The (100) surface plane of MgPd4Al3 intermetallic (space group I4/mmm, no. 139) was studied in r²SCAN, where its surface energy per unit area equals 1.32 J/m2.
The (010) surface plane of ZnAl2SiN4 (space group Pmc21, no. 26) was studied in r²SCAN (remark: may be polar), where its surface energy per unit area equals 2.68 J/m2.
The (10-13) surface of K2GeH3 (space group P3m1) was studied in r²SCAN (remark: perhaps lowered by a distortion), where its surface energy per unit area equals 0.24 J/m2.
The (112) surface plane of LiAg11Au4 intermetallic (space group I4/mmm, no. 139) was studied in r²SCAN, where its surface energy per unit area equals 1.01 J/m2.
Within LDA, the (105) surface plane of barium platinum boride BaPt2B2 (space group I4/mmm, no. 139) is found to have a surface energy per unit area of 1.08 J/m2.
The (101) surface plane of lithium aluminum niobium nitride LiAl2NbN4 (space group P21, no. 4) was studied in r²SCAN, where its surface energy per unit area equals 1.75 J/m2.
The (01-15) surface of CrSi12As6 (space group R-3) was studied in r²SCAN, where its surface energy per unit area equals 0.53 J/m2.
The (210) surface plane of Ni4SiB (space group P21/m, no. 11) (spin polarisation off) was studied in r²SCAN, where its surface energy per unit area equals 1.98 J/m2.
The (10-14) surface plane of rhenium carbide Re3C (space group R-3c, no. 167) was studied in r²SCAN, where its surface energy per unit area equals 2.65 J/m2.
The (02-21) surface of KAu3SnSi2Te6 (space group R3) was studied in r2SCAN+rVV10 (remark: perhaps lowered by a distortion), where its surface energy per unit area equals 0.35 J/m2.
Within r²SCAN, the (102) surface of ZnGa2GeN4 (space group I-4) is found to have a surface energy per unit area of 1.98 J/m2.
The (01-12) surface plane of silver palladium oxide Ag2PdO3 (space group R32, no. 155) was studied in r²SCAN (remark: perhaps lowered by a distortion), where its surface energy per unit area equals 0.88 J/m2.